Calculated properties

wurtzite ZnO(0001) surface hydroxylated with 5.6 OH/nm² at bridging sites, reaction O-H* + HfCl4 → O-HfCl3* + HCl at a full inhibitor layer of butanethiol (bound by BuSH + OH* → C4H9S* + H2O; 5.5 per nm²), less one molecule per cell,, 1.44 nm² cell by r2SCAN+rVV10 (remark: not checked against measurements; other bonds change too; the polar slab has an unscreened field) => energy of the separated products relative to the separated reactants 0.02 eV
O-MoOCl3*-bearing amorphous Ta2O5 surface with 4.7 OH per nm², made by O-H* + MoOCl4 → O-MoOCl3* + HCl, reaction MoOCl3* + H2 → MoHOCl2* + HCl, 1.27 nm² cell by rev-vdW-DF2//r2SCAN+rVV10 (remark: not checked against measurements; one patch of a glass that a learned potential made; the precursor's own reaction is doubtful; the slab has a lower form) => energy of the adsorbed products relative to the separated reactants 0.58 eV, energy of the separated products relative to the separated reactants 0.97 eV, product desorption energy 0.40 eV
bare Cu(111), reaction MoO2(acac)2 → MoO2(acac)* + acac* (MoO2(acac)2 = bis(acetylacetonato)dioxomolybdenum), 1.48 nm² cell by r2SCAN+rVV10 (remark: not checked against measurements) => reaction energy from the separated reactants to the adsorbed products, with the surface annealed -1.71 eV
amorphous MoO3 surface bearing 4.1 OH groups per square nanometer, a model of the native oxide on Mo metal, reaction [C5H4N]H* + HfCl4 → [C5H4N]HfCl3* + HCl at a full inhibitor layer of pyridine (bound by pyridine → C5H4N* + H*; 2.0 per nm²), less one molecule per cell,, 1.46 nm² cell by optB88-vdW//r2SCAN+rVV10 (remark: not checked against measurements; a structure isn't fully relaxed; its electronic state is in doubt; one patch of a glass that a learned potential made) => energy of the separated products relative to the separated reactants 0.40 eV
bare W(110), reaction C2H5S* + H2 → EtSH + H* at a full inhibitor layer of ethanethiol (bound by EtSH → C2H5S* + ½ H2; 6.1 per nm²), 1.48 nm² cell by rev-vdW-DF2//r2SCAN+rVV10 (remark: r2SCAN+rVV10 missed its lab check on layers' densities and losses) => energy of the separated products relative to the separated reactants 1.52 eV
ruthenium (0001) surface with an ordered (2×2) oxygen adlayer in hcp hollows at 1/4 monolayer coverage, reaction MoCl5 → MoCl4* + Cl* at a full inhibitor layer of aniline (bound by aniline → C6H6N* + ½ H2; 4.0 per nm²), 1.76 nm² cell by rev-vdW-DF2//r2SCAN+rVV10 (remark: not checked against measurements) => energy of the adsorbed products relative to the separated reactants -0.78 eV
methylated amorphous SiO2 (a model of SiOCH), with 2.8 Si-CH3 and 1.4 OH per nm², carrying the product of O-H* + Mo(cht)(CO)3 → O-Mo(CO)3(cht·H)*, reaction Mo(CO)3(cht·H)* + H2 → MoH(CO)3* + cht·H2, 1.45 nm² cell by r2SCAN+rVV10 (remark: not checked against measurements; one patch of a glass that a learned potential made; the precursor's own reaction is doubtful; the slab may have a lower form) => energy of the adsorbed products relative to the separated reactants -0.24 eV, energy of the separated products relative to the separated reactants 0.82 eV, overall reaction energy, separated reactants to separated products (annealed surface) 0.61 eV, product desorption energy 1.06 eV
amorphous Si3N4 with 4.3 NH2 and 4.3 NH per nm², reaction N-H* + Mn(iPr-amd)2 → N-Mn(iPr-amd)* + HiPr-amd (Mn(iPr-amd)2 = bis(N,N'-diisopropylacetamidinato)manganese), 2.33 nm² cell by rev-vdW-DF2//r2SCAN+rVV10 (remark: not checked against measurements; its edge-sharing tetrahedra may be unusually reactive; one patch of a glass that a learned potential made; the slab has a lower form) => energy of the adsorbed products relative to the separated reactants -1.07 eV, energy of the separated products relative to the separated reactants 0.11 eV, overall reaction energy, separated reactants to separated products (annealed surface) 0.01 eV, product desorption energy 1.17 eV